At the r²SCAN level, monoclinic La₄CuAu₂As₈ (space group C2) shows a bulk modulus of 69 GPa.